formula & symmetry & case & functional & remark & result \\
\hline
amorphous In-Ga-Zn oxide (In:Ga:Zn = 1:1:2) & - & Ga atom (bonded to 4 O; 3.06 Å from the defect) at interstitial H (charge +1; as a hydroxyl; nearest metals Zn at 2.4 Å, Zn at 2.4 Å, Zn at 2.5 Å, In at 2.7 Å and Zn at 2.8 Å) & HSE06 on r2SCAN geometries & such values missed their lab check; a learned potential made the glass; includes a lasting rearrangement of the glass & ⁷¹Ga quadrupolar coupling constant C_Q 15.2 MHz \\
Si & Fd3̄m, no. 227 & Hf interstitial at the perfect 60° dislocation, Burgers vector 1/2⟨110⟩, line along ⟨110⟩, glide plane (111), core structure: glide set, with a 5/7 ring and its core atoms paired along the line, one defect per 15.4 Å of line & DFT-r2SCAN & this method missed its lab check & binding energy to the dislocation (positive = attractive) at a Fermi level 0.21 eV above the VBM 1.39 eV; binding energy to the dislocation (positive = attractive) at a Fermi level 0.34 eV above the VBM 1.41 eV \\
layered hexagonal GaN co-doped with 16.7 cat% Ca and 16.7 cat% Si, held flat & - & -2% biaxial strain relative to the wurtzite phase's (0001) plane, one Ga₃₂Ca₈Si₈N₄₈ SQS cell & r2SCAN+rVV10 & not checked against measurements & ΔE vs. wurtzite film 534.9 meV per formula unit \\
alpha-quartz SiO₂ & P3₂21, no. 154 & zirconium-for-silicon substitution paired with a sulfur-for-oxygen substitution, charge +3, spin 1/2, about C1 symmetry, nucleus: S with 1 O at 1.58 Å and 1 Si at 2.34 Å, part of the defect and with the most spin & DFT-HSE06 & - & local spin population from Voronoi analysis 0.723 electrons; Ns↑ − Ns↓ in the atom's PAW sphere 0.018 electrons; p-projected spin magnetization within the atom's PAW sphere 0.465 electrons; d-orbital spin population in the atom's PAW sphere 0.006 electrons \\
cubic Y₂O₃ & Ia3̄, no. 206 & vacancy on the yttrium sublattice paired with a vacancy on the oxygen sublattice, charge -2, spin 1/2, on the Y site with 6 O at a mean 2.28 Å, about C1 symmetry, nucleus: O with 4 Y at 2.23 to 2.38 Å, 2.25 Å from the atom with the most spin & PBEsol on HSE06 geometries & - & ¹⁷O Fermi contact term -10.7 MHz; ¹⁷O dipolar hyperfine coupling T (A∥ = a_iso + 2T) -1.54 MHz; local spin population from Voronoi analysis 0.014 electrons \\
TiC & Fm3̄m, no. 225 & Beᵢ diffusion & optB86b-vdW on r2SCAN geometries & not checked against measurements & migration energy for three-dimensional diffusion 2.00 eV; highest saddle-point energy along the Be diffusion path relative to bulk Be 4.33 eV \\
beta-Ga₂O₃ & C2/m, no. 12 & nitrogen-for-oxygen substitution paired with a calcium-for-gallium substitution, charge state +3, S = 1/2, at the O site coordinated by 3 Ga (mean bond length 1.91 Å) and the Ga site coordinated by 6 O (mean bond length 2.00 Å), approximately C1 symmetry & r2SCAN on HSE06 geometries & - & total net spin on calcium atoms 0.00 electrons; total net spin on gallium atoms 0.04 electrons; total net spin on nitrogen atoms 0.62 electrons; total net spin on oxygen atoms 0.34 electrons \\
amorphous indium gallium zinc oxide with an atomic ratio of In:Ga:Zn = 3:1:1 & - & O atom (of a hydroxyl; neighbours In at 2.27 Å (which has 5 O), In at 2.28 Å (5 O), In at 2.29 Å (6 O); H at 0.967 Å; 0.97 Å from the defect) at interstitial H (charge +1; as a hydroxyl; nearest metals In at 2.5 Å, Ga at 2.6 Å, In at 2.7 Å, In at 2.7 Å and In at 2.7 Å) & HSE06 ΔSCF on r2SCAN geometries & a learned potential made the glass; without the cell's charged background, about 0.2 eV higher per unit of positive charge & XPS chemical shift ΔEb of the O 1s level relative to its mean in the defect-free film 1.85 eV \\
O-vacancy–S complex near the interface of SiO₂ on the basal polar faces of 4H-SiC & - & 0.7 Å inside the amorphous SiO₂ layer from interface 2, which it forms with the C face ((0001̄)) of 4H-SiC & HISS & one site in one model; the defect moves or rebonds away from this site; not checked against measurements & detachment energy of sulfur as a free atom, with the charge state staying at -2 2.61 eV \\
the reaction Ru(PhEt)(chd)* → Ru(PhEt)* + chd* on Ru(10-15) precovered with 1.2 PhEt per nm² & - & 1.69 nm² cell, PhEt: ethylbenzene, chd: 1,3-cyclohexadiene & rev-vdW-DF2 & this method missed its lab check on clean surfaces' barriers; an adsorbate's ring lies on the surface, and has nearly left its metal; close to its periodic image, so may depend on the cell's size & Ea from the adsorbed reactant 0.49 eV \\
diamond(111), with one H on each top C atom, after adsorbing 2.3 H per nm² & - & removal of one surface atom as CH2(g), in-plane supercell area: 0.88 nm2 & RPBE//r2SCAN+rVV10 & not checked against measurements; a rebuilt layer, which a real surface needn't reach; an upper bound & E_removal (easiest site found, any ligands from the surface) 5.14 eV \\
non-crystalline Ga-Zn oxide of metal composition Ga:Zn = 1:2 & - & Ga atom (bonded to 4 O at 1.79 to 1.90 Å), quenched structure 6, no defects & r2SCAN with semicore states & such values missed their lab check; a learned potential made the glass & ⁷¹Ga quadrupolar coupling constant C_Q -21.4 MHz \\
unmodified tantalum (110) & - & ordered monolayer of the carboxylic acid C12H22O2 (R-COOH → RCOO* + ½ H2, R = undec-10-enyl), surface density 5.21 molecules per nm², 2 in each cell & optB88-vdW on rev-vdW-DF2 geometries & this kind of calculation missed its lab check; such changes were mostly too negative; noisy by about 0.05 eV; a carboxylate has bent over, and binds through its carbon too & Φ_coated − Φ_uncoated -0.91 eV \\
InP & F4̄3m, no. 216 & ordered alloy with Be substituting for 1 of 8 In atoms, In₇BeP₈ (F4̄3m), uncharged cell, pure shear stress on (111) along [112̄], other stresses zero & DFT-r2SCAN & - & strain along the plane normal under 39.4% shear -1.9 % \\
CH₃CHCH₂* → CH₂CHCH₂* + H* elementary reaction on Si-terminated PtSi ((011) facet, axes b < a < c) with an Pt precoverage of 12.7 per nm² & - & periodic surface cell of 1.58 square nanometres & harmonic transition-state theory on optB88-vdW//rev-vdW-DF2 & the same calculation in rev-vdW-DF2 missed its lab check on clean surfaces' barriers; the layer has a lower arrangement that the search missed; the surface itself rearranges; counts from the reactant's rearranged layer; the layer is metastable & log10 of the probability of reaction per surface impingement from the gas at 300 °C -0.3 \\
Ge dangling bond (backed by two Ge and one Si) with added OH near the interface of SiO2 on relaxed Si0.25Ge0.75(001) & - & distance from interface 2 into the Si₀.₂₅Ge₀.₇₅: 0.5 Å & DFT-HSE06 & one site in one model; the passivant doesn't stay bonded at the defect; the defect moves or rebonds away from this site; its rebonding leaves an atom further out short of a bond; its depth differs with its charge & integrated spin density in charge state -1 1 μ_B; largest atomic Hirshfeld spin population, on Ge, charge state -1 0.49 μ_B \\